transition-state theory on optB88-vdW//r2SCAN+rVV10 predicts that the reaction pyridine → C5H5N(H)* (in which the surface's O-H bond parts, with what it took from the surface in brackets) on amorphous TiO2 with 4.1×10¹⁴ OH/cm² (supercell area 1.46 nm², p_gas = 10 Pa) (remark: r2SCAN+rVV10 missed its lab check on sticking probabilities; no saddle was found; one patch of a glass that a learned potential made) has a log10 of the forward rate per site in s⁻¹, ignoring the reverse reaction (250 °C) of 4.4. PBE0-D3(BJ)/SMD//B3LYP-D4 gives the cleavage of the Sn–O bond in the tin-oxo resist model cluster Sn(CH3)(OH)2-OSn(OH)2CH3 by aqueous H3PO4 (3 additional explicit H₂O, etchant at 1 mol L⁻¹, path starting with binding of the new group at the metal center) (remark: this method missed its lab check; includes the metal's uptake of water; the metal may hold too few waters; forms with a further bridge, which can be much lower, were left out) a Gibbs energy of the reactant complex relative to the separated reactants (25 °C) of -26.0 kJ/mol, a Gibbs energy of the first intermediate relative to the separated reactants (with the bond whole and a new group other than water on the metal, 25 °C) of -22.2 kJ/mol, a Gibbs energy of the second transition state relative to the separated reactants (3 H transfers, 25 °C) of -17.3 kJ/mol, a Gibbs energy of the second intermediate relative to the separated reactants (with the bond whole and a new group other than water on the metal, 25 °C) of -37.1 kJ/mol and a Gibbs energy of the product complex relative to the separated reactants (25 °C) of -33.8 kJ/mol. LDA on r2SCAN+rVV10 geometries predicts that scandium replacing gallium paired with oxygen replacing nitrogen at the 180-degree domain wall on (10-10) in wurtzite GaN (IDB* zigzag boundary, defect charge q = +1, at (0.333, 0.667, 0) and (-0.333, 0.333, 0) in units of the non-polar parent's lattice vectors, sheet density of one defect per 99 Å², wall translated with a flat profile) (remark: not checked against measurements) has a barrier for the same area of wall without the defect of 3.459 eV. LAK ΔSCF on r2SCAN geometries predicts that an O atom (neighbours Zn at 2.04 Å (which has 4 O), In at 2.11 Å (5 O), In at 2.19 Å (5 O), In at 2.33 Å (6 O)) in amorphous indium-zinc oxide (1:2 In:Zn) (sample 2, generated by quenching, no defect introduced) (remark: not checked against measurements; a learned potential made the glass) has a core-level O 1s binding-energy shift (relative to its element's mean in the defect-free film) of 0.04 eV. a collision-limit estimate on ωB97M(2)//PBE0-D3(BJ) gives the gas-phase reaction TaCl2(OiPr)3 → TaCl2(OiPr)2 + OiPr (remark: not checked against measurements) a log10 of an upper bound on the high-pressure rate constant in s⁻¹ (200 °C) of -28.0, a log10 of an upper bound on the high-pressure rate constant in s⁻¹ (300 °C) of -19.5 and a log10 of an upper bound on the high-pressure rate constant in s⁻¹ (400 °C) of -13.5. B2GP-PLYP-D3(BJ)//ωB97X-D3(BJ) predicts that the gas-phase ion-pair formation e⁻ + Ta(NtBu)(OH) → Ta(OH)⁻ + NtBu⁺ (rearranged) + e⁻ (remark: not checked against measurements) has a thermochemical threshold energy at 0 K of 11.98 eV. LAK on r2SCAN geometries gives a Zn atom (bonded to 4 O; 3.46 Å from the defect) at interstitial H (charge -1; as H on metal; nearest metals Zn at 1.6 Å, Ga at 1.8 Å, In at 3.0 Å, Zn at 3.5 Å and In at 3.5 Å) in a-In–Ga–Zn–O with cation ratio In:Ga:Zn = 2:1:2 (remark: such values missed their lab check; a learned potential made the glass; usually not the lowest form at this charge; includes a lasting rearrangement of the glass) a quadrupole coupling C_Q of ⁶⁷Zn of 33.1 MHz. harmonic transition-state theory on rev-vdW-DF2 gives the reaction Ti(HI)N* → TiN* + HI* on N/Ti-terminated TiN(100) (remark: this method missed its lab check on barriers) a log10 of the forward rate constant in s⁻¹ (200 °C) of 8.8, a log10 of the forward rate constant in s⁻¹ (300 °C) of 9.6, a log10 of the forward rate constant in s⁻¹ (400 °C) of 10.1 and a log10 of the backward rate constant in s⁻¹ (300 °C, per site at unit coverages) of 12.9. DFT (PBEsol) gives the Al–vacancy complex (Al_Co–V_Co) in fluorite-type CoSi2 [Fm-3m] (in the energetically most favorable arrangement on its migration route) (remark: a rival form or path lies close; not checked against measurements) a lowest principal value of the elastic dipole (positive if it expands the crystal) of 3.7 eV, a middle principal value of the elastic dipole (positive if it expands the crystal) of 7.7 eV and a highest principal value of the elastic dipole (positive if it expands the crystal) of 8.1 eV. HSE06 on r2SCAN geometries predicts that crystalline InGaZnO4 (R3m) at a substitutional Zr doping level of 1.4×10²¹/cm³ (Ga-site fraction 11.1%) (crystal with separate Ga and Zn layers, neutral dopants in a periodic supercell, undoped r2SCAN lattice parameters, without SOC) (remark: not checked against measurements) has a dopant scattering potential for electrons (rms matrix element times cell volume, between states 0.73 Å⁻¹ apart and 1.51 eV from the band edge) of 50 eV Å³. r2SCAN meta-GGA gives interstitial O in amorphous In-Zn oxide (In:Zn = 1:5) (at a site where it rests at charge 0 as a peroxide ion, with O bonded to Zn at 2.05 Å, In at 2.39 Å, and O bonded to Zn at 2.03 Å, Zn at 2.22 Å) (remark: a learned potential made the glass; not checked against measurements, and a related check on crystals missed; a single hole may be bound too weakly; one site in one model) a transition level below conduction band (0/-1) of -0.07 eV, a transition level below conduction band (-1/-2) of 0.62 eV, a transition level above valence band (0/-1) of 0.88 eV and a transition level above valence band (-1/-2) of 0.19 eV. r2SCAN-D4//PBE0-D3(BJ) predicts that the gas-phase reaction [Hf(SH)4]2 → 2 Hf(SH)4 (remark: not checked against measurements) has a dissociation enthalpy at 298 K of 120.5 kJ/mol. PBEsol ΔSCF on r2SCAN+rVV10 geometries gives an O atom (bonded to 2 Si of the surface) of reacted RuO4 (split into O2Ru (on Si) and 2 × O (on Si)) on Si(100)-(2×1), with one H on each dimer atom (coverage 0.85 per nm²) (remark: not checked against measurements; other products may be lower) a core-level O 1s binding-energy shift (relative to O bonded to Ru in gaseous RuO4) of -3.55 eV. LAK on r2SCAN geometries predicts that an In atom (with a share of the trapped electrons; neighbours O at 2.07, 2.17 and 2.18 Å; nearest metal In at 2.97 Å; 4.15 Å from the defect) at interstitial H (charge -1; as a hydroxyl; nearest metals Zn at 2.4 Å, Zn at 2.5 Å, In at 2.6 Å, In at 2.8 Å and In at 3.0 Å) in a-In–Ga–Zn–O with cation ratio In:Ga:Zn = 2:1:1 (remark: such values missed their lab check, which had only other elements; a learned potential made the glass; metals trap two of the electrons, and in HSE06 such forms are almost never as stable as charge +1) has a quadrupole coupling C_Q of ¹¹⁵In of 298 MHz and a field-gradient asymmetry η of 0.89. r2SCAN+rVV10 on rescaled r2SCAN geometries gives an interstitial H atom (H_i) in RuO2 [P4_2/mnm] (1 bar H2 atmosphere, in the absence of compound formation) (remark: not checked against measurements; run without spin, though r2SCAN would give the crystal moments) a log10 of the solubility in H atoms per host atom (400 °C) of -2.4 and a log10 of the solubility in H atoms per host atom (800 °C) of -2.8. transition-state theory on r2SCAN+rVV10 gives one NH3 molecule in amorphous Si36O75H6 cell representing SiO2 with one OH per six silicon atoms (bottleneck geometry for a single cell: centre to nearest atom of the empty glass 2.04 Å, ring composition 11 Si and 11 O, shortest guest–glass separation H···O 2.18 Å) (remark: not checked against measurements; the glass is a bond-switching model; may hold only below about 10^-1 Pa; one of the path's saddles is unconfirmed, so the barrier may be too low; a lower path may be missing; uncertain by an order of magnitude or more; a real film may be far more permeable) a log10 of the permeability in mol/(m s Pa) (that cell's, dilute gas, 25 °C) of -13.8. r2SCAN+rVV10 on rev-vdW-DF2 geometries gives an ordered monolayer of the sulfonic acid C4H10O3S (R-SO3H → RSO3* + ½ H2, R = butyl) on clean W(110) (coverage 4.72 molecules nm⁻², 1 per surface cell) (remark: this kind of calculation missed its lab check; such changes were mostly too negative) a change in work function on coating of -3.58 eV. LAK on r2SCAN geometries gives a Zn atom (neighbours O at 1.87 and 1.98 Å; nearest metal Ga at 2.96 Å; 1.67 Å from the defect) with the most spin in its sphere at an O vacancy (charge +1; the missing O was bonded to 2 In, 1 Ga and 1 Zn; nearest metals Zn at 1.7 Å, Ga at 1.9 Å, In at 2.3 Å, In at 2.7 Å and Zn at 3.8 Å) in a-InGaZnO4 at a low density of 5.53 g/cm³ (remark: not checked against measurements; a learned potential made the glass; the isotropic part lacks core polarization; this form is never the stable one in HSE06) an isotropic ⁶⁷Zn hyperfine coupling of 440 MHz, a principal ⁶⁷Zn hyperfine value (smallest in size) of 429 MHz, a principal ⁶⁷Zn hyperfine value (middle in size) of 429 MHz and a principal ⁶⁷Zn hyperfine value (largest in size) of 462 MHz. r2SCAN ΔSCF predicts that a Zn atom (neighbours O at 1.88, 2.01 and 2.14 Å; H at 1.61 Å; nearest metal In at 3.27 Å; 1.61 Å from the defect) at interstitial H (charge -1; as H on metal; nearest metals Zn at 1.6 Å, In at 2.1 Å, Ga at 2.7 Å, In at 2.8 Å and In at 3.3 Å) in amorphous In-Ga-Zn oxide (In:Ga:Zn = 2:2:1) (remark: not checked against measurements; a learned potential made the glass; usually not the lowest form at this charge; includes a lasting rearrangement of the glass; without the cell's charged background, about 0.2 eV higher per unit of positive charge) has a core-level Zn 2p binding-energy shift (relative to its element's mean in the defect-free film) of -0.14 eV. r2SCAN+rVV10//rev-vdW-DF2 gives the surface reaction between Al(CH3)2* and MoO2Br2* giving Al(CH3)2Br* and MoO2Br* on molybdenum (111) (remark: the same calculation in rev-vdW-DF2 missed its lab check; the barrier may be too low, as DFT didn't follow the whole path) an activation barrier from the separately adsorbed reactants of 0.67 eV. transition-state theory with Eckart tunneling on PW6B95-D3(BJ)//ωB97X-D3(BJ) gives gas-phase ligand exchange between WF6 and SiH2I2 to form WF5I and SiH2FI (remark: not checked against measurements) a log10 of the rate constant in cm³ molecule⁻¹ s⁻¹ (100 °C, high-pressure limit) of -30.9, a log10 of the rate constant in cm³ molecule⁻¹ s⁻¹ (200 °C, high-pressure limit) of -27.6, a log10 of the rate constant in cm³ molecule⁻¹ s⁻¹ (300 °C, high-pressure limit) of -25.3 and a log10 of the rate constant in cm³ molecule⁻¹ s⁻¹ (400 °C, high-pressure limit) of -23.8. r2SCAN + transition-state theory predicts that a V_O filled by two H in amorphous In-Ga-Zn-O, In:Ga:Zn = 3:1:1 (averaged across sites) (remark: a learned potential made the glass; not checked against measurements) has a log10 of the lowest-barrier hop's rate per second (charge 0, H moves among the metals, at 100 °C) of 5.9, a log10 of the lowest-barrier hop's rate per second (charge 0, H moves among the metals, at 250 °C) of 7.9 and a log10 of the lowest-barrier hop's rate per second (charge 0, H moves among the metals, at 400 °C) of 9.1. LAK on r2SCAN geometries predicts that heavily sulfur-doped ZnO (P63mc, 2.78% of the oxygen replaced, 1.2×10²¹ dopant atoms/cm³) (regularly spaced neutral dopants, constrained to the pristine r2SCAN cell, no SO coupling) (remark: not checked against measurements) has a number of free carriers per dopant in the host's bands of 0.00. r2SCAN+rVV10 predicts that polar orthorhombic (Pca21) Hf0.5Zr0.5O2 with Eu on 6.25% of the cation sites and compensating vacancies on 1.56% of the O sites (stress-free, one quasi-random Hf15Zr15Eu2O63 cell, single domain, axis 1 the long one and 3 along the polarization as counted from fluorite) (remark: not checked against measurements) has an elastic constant C44 of 87 GPa, an elastic constant C55 of 82 GPa and an elastic constant C66 of 117 GPa. r2SCAN+rVV10 predicts that an antipolar o-Hf0.5Zr0.5O2 (011) film (Pbca, freestanding, 5 cation layers thick) (bare slab with cations ordered in alternating Hf and Zr planes, Miller indices for a 10.0 × 5.2 × 5.1 Å cell) (remark: this method missed its lab check; it may have no barrier to the lower form; only metastable) has a change from the bulk in the spacing between cation layers 1 and 2 (counted from the face with the higher vacuum level) of -9.8 %, a change from the bulk in the spacing between cation layers 2 and 3 (counted from the face with the higher vacuum level) of 1.1 %, a change from the bulk in the spacing between cation layers 3 and 4 (counted from the face with the higher vacuum level) of 2.5 % and a change from the bulk in the spacing between cation layers 4 and 5 (counted from the face with the higher vacuum level) of -9.1 %. rev-vdW-DF2 predicts that CO2 adsorbed on Rh(211) has a zero-point energy change on adsorption of -0.02 eV, a net Bader charge on the adsorbate of -0.83 e, a work function change on adsorption (one adsorbate per 1.07 nm²) of 0.23 eV and a highest harmonic wavenumber of the adsorbate of 1301 cm-1. DFT (PBEsol) predicts that interfacial Cl at coincident Cu(111)/Ti(0001) (one solute per 0.66 nm² of interface, lattice-matched at 4:3 surface cells with a 30° twist, mismatch strain of -0.6% and -0.6% taken up by Ti) (remark: the same calculation in r2SCAN missed its lab check; an idealized interface, with no sites tried inside the Ti; a lower, rearranged form isn't counted; the conductor would break within itself first) has a Rice-Wang change in the work of separation per solute atom (negative if embrittling) (solute on the Ti fracture surface) of -3.93 eV. r2SCAN+rVV10 predicts that the reaction C5H5* + H* → CpH (ligand's removal by adsorbed hydrogen; following CpH → C5H5* + H*) on bare Ir(111) (1.02 nm² cell) (remark: not checked against measurements) has an activation barrier of 0.88 eV, a reverse barrier (from the adsorbed products) of 0.27 eV and an overall barrier (largest rise from any state to a later one, desorption included) of 2.95 eV. DFT (PBEsol) predicts that a 6-atom Mn cluster on bare cubic TaN(100), distorted (lowest flat-lying form) (remark: a soft, vacancy-free slab, unlike the real crystal) has a shortest Mn-Mn distance within the cluster of 2.63 Å, a shortest distance to a surface N atom of 1.90 Å, a net Bader charge on the cluster of 1.13 e, a net Hirshfeld spin moment on the cluster of 21.6 μB and an adhesion energy against the free cluster frozen in this shape (positive if bound) of 13.20 eV. r2SCAN-D4/SMD//B3LYP-D4 with no outer waters gives the substitution of C3H4N2 for H2O in aqueous [Zn(H2O)6]²⁺ to form [Zn(C3H4N2)(H2O)5]²⁺ (ligand, in any protonation state: imidazole) (remark: the same calculation in ωB97M-V/SMD missed its lab check; the method's mean absolute error on like measurements is 8.8 log units) a log10 of the binding constant at 25 °C of 2.6. ωB97M-V//ωB97X-D3(BJ) predicts that the gas-phase ion-pair formation e⁻ + MoCp2Me → MoCpMe⁺ + Cp⁻ + e⁻ (remark: not checked against measurements) has a thermochemical threshold energy at 0 K of 8.57 eV. scalar-relativistic ωB97M-V gives a neutral Br atom interacting with a neutral Bi atom in vacuum (lowest electronic state found, head-on collision, vs. center-of-mass energy) (remark: not checked against measurements; lacks spin-orbit coupling, which matters here) a distance of closest approach (at 1 eV) of 2.029 Å, a distance of closest approach (at 3 eV) of 1.941 Å, a distance of closest approach (at 10 eV) of 1.763 Å, a distance of closest approach (at 30 eV) of 1.529 Å and a distance of closest approach (at 100 eV) of 1.231 Å.